Calculated properties

r2SCAN+rVV10 run on FeC₄PH₁₂Br₄ in F-43m, No. 216 finished: gap slope with pressure = -118 meV/GPa, calculated gap slope with log volume = 1.01 eV, calculated least direct gap slope with log volume = 0.92 eV, log moment slope with log volume = 0.05, hydrostatic bulk modulus = 8.6 GPa
r²SCAN run on BaCu2SnS4 in C2 finished: gap slope with pressure = 36.2 meV/GPa, calculated gap slope with log volume = -1.32 eV, calculated least direct gap slope with log volume = -2.22 eV, hydrostatic bulk modulus = 36.3 GPa
r2SCAN+rVV10 run on As₂SbSr₃ in P-62m, No. 189 finished: gap slope with pressure = -4.1 meV/GPa, calculated gap slope with log volume = 0.17 eV, calculated least direct gap slope with log volume = -1.13 eV, hydrostatic bulk modulus = 40.8 GPa
r2SCAN+rVV10 run on LaPSeSr in R3m, No. 160 finished: gap slope with pressure = -39.0 meV/GPa, calculated gap slope with log volume = 2.28 eV, calculated least direct gap slope with log volume = 2.43 eV, hydrostatic bulk modulus = 58.5 GPa
r2SCAN+U run on GaMoF6 in R-3 finished: gap slope with pressure = 109 meV/GPa, calculated gap slope with log volume = -3.35 eV, calculated least direct gap slope with log volume = -3.35 eV, log moment slope with log volume = 0.00, hydrostatic bulk modulus = 30.7 GPa
r2SCAN+rVV10 run on C₁₃H₂₀O₂ in Cc, No. 9 finished: gap slope with pressure = -60.3 meV/GPa, calculated gap slope with log volume = 0.64 eV, calculated least direct gap slope with log volume = 0.66 eV, hydrostatic bulk modulus = 10.7 GPa
r²SCAN run on wurtz-stannite CdLi₂S₄Sn finished: gap slope with pressure = 54.1 meV/GPa, calculated gap slope with log volume = -2.11 eV, calculated least direct gap slope with log volume = -2.11 eV, hydrostatic bulk modulus = 39.1 GPa
r²SCAN run on magnesium monosulfide in R3m, No. 160 finished: gap slope with pressure = 87.4 meV/GPa, calculated gap slope with log volume = -5.23 eV, calculated least direct gap slope with log volume = -5.23 eV, hydrostatic bulk modulus = 59.9 GPa [experimental value: MgS (Fm-3m): bulk modulus = 78.9 GPa]
r2SCAN+rVV10 run on Ga₂MgSe₂Te₂ in P1, No. 1 finished: gap slope with pressure = 80.6 meV/GPa, calculated gap slope with log volume = -2.79 eV, calculated least direct gap slope with log volume = -2.87 eV, hydrostatic bulk modulus = 34.6 GPa
r²SCAN run on Na₅O₆Re in C2/m, No. 12 finished: gap slope with pressure = 11.3 meV/GPa, calculated gap slope with log volume = -0.73 eV, calculated least direct gap slope with log volume = -0.73 eV, hydrostatic bulk modulus = 64.8 GPa
r²SCAN run on CdF₆Pd in R-3, No. 148 finished: gap slope with pressure = 46.9 meV/GPa, calculated gap slope with log volume = -1.48 eV, calculated least direct gap slope with log volume = -1.48 eV, hydrostatic bulk modulus = 31.5 GPa
r²SCAN run on N₆ScY₅ in C2/m, No. 12 finished: gap slope with pressure = -9.8 meV/GPa, calculated gap slope with log volume = 1.70 eV, calculated least direct gap slope with log volume = 2.49 eV, hydrostatic bulk modulus = 174 GPa
r²SCAN run on As₄BeGe₂Zn in I-4, No. 82 finished: gap slope with pressure = 25.9 meV/GPa, calculated gap slope with log volume = -1.89 eV, hydrostatic bulk modulus = 73.3 GPa
r2SCAN+rVV10 run on Cu₄Te₄Zr in I-42m, No. 121 finished: gap slope with pressure = -31.5 meV/GPa, calculated gap slope with log volume = 1.88 eV, calculated least direct gap slope with log volume = 1.25 eV, hydrostatic bulk modulus = 59.6 GPa
r²SCAN run on CuPbSe₃Tb in Pnma, No. 62 (remark: 4f levels left out) finished: gap slope with pressure = -7.7 meV/GPa, calculated gap slope with log volume = 0.40 eV, calculated least direct gap slope with log volume = -0.56 eV, hydrostatic bulk modulus = 52.3 GPa
r2SCAN+rVV10 run on BrCl₃CsRe in Ama2, No. 40 finished: gap slope with pressure = -16.3 meV/GPa, calculated gap slope with log volume = 0.30 eV, calculated least direct gap slope with log volume = 0.19 eV, hydrostatic bulk modulus = 18.2 GPa
r2SCAN+rVV10 run on Br₃ClZn₂ in Pmm2, No. 25 finished: gap slope with pressure = -1.5 meV/GPa, calculated gap slope with log volume = 0.03 eV, calculated least direct gap slope with log volume = 0.07 eV, hydrostatic bulk modulus = 18.3 GPa
r2SCAN+rVV10 run on Br₅Pr₂ in P2₁/m, No. 11 (remark: 4f levels left out; 4f moments left out) finished: gap slope with pressure = -38.9 meV/GPa, calculated gap slope with log volume = 1.08 eV, calculated least direct gap slope with log volume = 0.20 eV, log moment slope with log volume = 0.11, hydrostatic bulk modulus = 27.8 GPa
r²SCAN run on Bi2ZnZrO6 in R3 finished: gap slope with pressure = -8.7 meV/GPa, calculated gap slope with log volume = 0.67 eV, calculated least direct gap slope with log volume = 1.48 eV, hydrostatic bulk modulus = 76.7 GPa
r2SCAN+U run on NiO₆Pt₂Zn in Cmmm, No. 65 finished: gap slope with pressure = 8.9 meV/GPa, calculated gap slope with log volume = -2.01 eV, calculated least direct gap slope with log volume = -3.42 eV, hydrostatic bulk modulus = 226 GPa
r2SCAN+rVV10 run on C₃H₃O₃N₂Br in P2₁/m, No. 11 finished: gap slope with pressure = -150 meV/GPa, calculated gap slope with log volume = 1.81 eV, calculated least direct gap slope with log volume = 1.81 eV, hydrostatic bulk modulus = 12.0 GPa
r²SCAN run on CdO in F-43m finished: gap slope with pressure = -2.4 meV/GPa, calculated gap slope with log volume = 0.26 eV, calculated least direct gap slope with log volume = 0.26 eV, hydrostatic bulk modulus = 108 GPa [experimental value: CdO (monteponite, Fm-3m): bulk modulus = 148 GPa (isothermal)]
r²SCAN run on LiMg(NH3)2(BH4)3 in P63/m finished: gap slope with pressure = 194 meV/GPa, calculated gap slope with log volume = -3.39 eV, calculated least direct gap slope with log volume = -3.39 eV, hydrostatic bulk modulus = 17.5 GPa
r2SCAN+rVV10 run on Cs2YbMgBi2 in P-4m2 finished: gap slope with pressure = 27.1 meV/GPa, calculated gap slope with log volume = -0.52 eV, calculated least direct gap slope with log volume = -0.62 eV, hydrostatic bulk modulus = 19.1 GPa
r²SCAN run on Ca₇CuO₁₂Pt₂ in C2, No. 5 finished: gap slope with pressure = -3.4 meV/GPa, calculated gap slope with log volume = 0.39 eV, calculated least direct gap slope with log volume = 0.02 eV, log moment slope with log volume = 0.11, hydrostatic bulk modulus = 116 GPa
r²SCAN run on Ag₅AuF₆ in C2/m, No. 12 finished: gap slope with pressure = -17.5 meV/GPa, calculated gap slope with log volume = 0.88 eV, calculated least direct gap slope with log volume = 2.22 eV, hydrostatic bulk modulus = 50.4 GPa
r²SCAN run on Sc2Se3 in Immm finished: gap slope with pressure = -65.5 meV/GPa, calculated gap slope with log volume = 3.23 eV, calculated least direct gap slope with log volume = -0.07 eV, hydrostatic bulk modulus = 49.3 GPa
r²SCAN run on BaEr₄O₁₇Si₅ in P2₁/m, No. 11 (remark: 4f levels left out) finished: gap slope with pressure = 43.3 meV/GPa, calculated gap slope with log volume = -5.35 eV, calculated least direct gap slope with log volume = -5.05 eV, hydrostatic bulk modulus = 124 GPa
r²SCAN run on Ba₃MoO₉Y₂ in Immm, No. 71 finished: gap slope with pressure = -29.0 meV/GPa, calculated gap slope with log volume = 3.79 eV, calculated least direct gap slope with log volume = 3.83 eV, hydrostatic bulk modulus = 131 GPa
r2SCAN+rVV10 run on O₃PtSe in P2₁/m, No. 11 finished: gap slope with pressure = -22.4 meV/GPa, calculated gap slope with log volume = 0.54 eV, calculated least direct gap slope with log volume = -0.37 eV, hydrostatic bulk modulus = 24.0 GPa
r2SCAN+rVV10 run on C₁₄H₁₈N₂O₅Zn in C2/c, No. 15 finished: gap slope with pressure = -72.8 meV/GPa, calculated gap slope with log volume = 2.29 eV, calculated least direct gap slope with log volume = 2.29 eV, hydrostatic bulk modulus = 31.5 GPa
r²SCAN run on K₂Nb₅O₁₅Y in Cmmm, No. 65 finished: gap slope with pressure = 16.3 meV/GPa, calculated gap slope with log volume = -2.87 eV, calculated least direct gap slope with log volume = -1.93 eV, hydrostatic bulk modulus = 176 GPa